First-principles data

We ran r2SCAN on Al2GaInN4 (space group I-4) and found that its lattice constant a is 4.569 Å and its lattice constant c is 9.041 Å. When CoMo2Ru5 (space group P4/mmm) is calculated with r2SCAN, the lattice constant a is 3.801 Å, the lattice constant c is 7.545 Å, the density is 11.52 g/cm³, the mean distance to the nearest neighbour is 2.653 Å and the mean distance from Mo to its 12 nearest neighbours is 2.681 Å. When TiIr2Al8 (space group Immm) is calculated with r2SCAN, the lattice constant a is 3.928 Å, the lattice constant b is 7.551 Å and the lattice constant c is 11.37 Å. We ran r2SCAN on a strontium dopant on a lanthanum site (Sr_La) in La6NbO12 (space group R-3) (sublattice concentration 1/12) and found that its lattice constant a is 10.33 Å, its lattice constant c is 9.927 Å, its mean distance from the doped site to its 7 nearest neighbours is 2.563 Å and its change in volume per atom is 0.206 %. When a gallium dopant on a vanadium site (Ga_V) in nickel orthovanadate (space group Cmce) (sublattice concentration 1/4) is calculated with r2SCAN, the lattice constant a is 5.778 Å, the lattice constant b is 11.31 Å, the lattice constant c is 8.227 Å, the mean distance from the doped site to its 4 nearest neighbours is 1.874 Å and the change in volume per atom is -1.865 %. We ran r2SCAN on a zirconium dopant on a scandium site (Zr_Sc) (site 2 of 3) in Al2InN6Sc3 (space group Pm) (sublattice concentration 1/6) and found that its lattice constant a is 5.389 Å, its lattice constant b is 3.106 Å, its lattice constant c is 7.640 Å, its mean distance from the doped site to its 6 nearest neighbours is 2.242 Å and its change in volume per atom is 0.795 %. When AlPtW (space group I-4m2) is calculated with r2SCAN, the lattice constant a is 4.081 Å and the lattice constant c is 21.97 Å. When a bismuth dopant on a tin site (Bi_Sn) in NbS2Se2Sn (space group P-3m1) (sublattice concentration 1/4) is calculated with r2SCAN+D3(BJ), the lattice constant a is 3.617 Å, the lattice constant c is 12.07 Å, the mean distance from the doped site to its 6 nearest neighbours is 2.690 Å and the change in volume per atom is 1.718 %.